First-principles data

interstitial B at the Σ11 (113)[1-10] symmetric tilt grain boundary in L12 Al3Sc (one segregated atom for every 1.11 nm² of boundary) was studied in DFT-PBEsol (remark: not checked against measurements), where its most negative segregation energy from an interstitial site in bulk Al<sub>3</sub>Sc (negative if segregation is favoured) equals -1.48 eV.
Within DFT (r2SCAN), interstitial F at the coincidence interface of Al3Sc(111) with Ti(0001) (most stable interstitial site, one solute atom per 0.87 nm², matched at 1:4 surface cells, rotated by 0°, Ti strained by -1.6% and -1.6%) (remark: not checked against measurements; an idealized interface, with no sites tried inside the Ti) is found to have a ΔE<sub>seg</sub> (bulk interstitial reference in Al<sub>3</sub>Sc, negative = segregation favored) of -1.46 eV.
Within RPBE, interstitial H at the metastable form of the coincidence interface of Al3Sc(111) with N-terminated wurtzite AlN(000-1) (1.16 nm² of interface per solute atom, surface cell ratio 4:13, relative rotation 13.9°, residual AlN strain 3.2% / 3.2%) (remark: not checked against measurements; an idealized interface, with no sites tried inside the AlN; the clean interface may be only metastable) is found to have a most negative segregation energy from an interstitial site in bulk Al<sub>3</sub>Sc (negative if segregation is favoured) of -1.11 eV.
Within DFT-PBEsol, interstitial N at the coincidence interface of Al3Sc(111) with Ta-terminated WC-type TaN(0001) (one solute atom per 0.87 nm², matched at 1:4 surface cells, rotated by 0°, TaN strained by -1.6% and -1.6%) (remark: not checked against measurements; an idealized interface, with no sites tried inside the TaN) is found to have a most negative segregation energy from an interstitial site in bulk Al<sub>3</sub>Sc (negative if segregation is favoured) of -0.52 eV.